Simulation summary

OFR2 gives In₂BiSe₂S₂ in Imma, No. 74 (remark: doubtful: it includes the strain energy of another functional's geometry) a formation energy referenced to the Imma phases of In₂BiS₄ and In₂BiSe₄ of 7.237 meV atom⁻¹.